Calculated properties

Within r2SCAN+rVV10, a substitutional gallium impurity at the antimony site in monoclinic BiSbTe3 [P2/m] (alloy with an ordered atomic arrangement) is found to have a Bader charge on Ga for defect charge state q = 0 of 0.66 e and a Bader charge on Ga for defect charge state q = -2 of 0.38 e.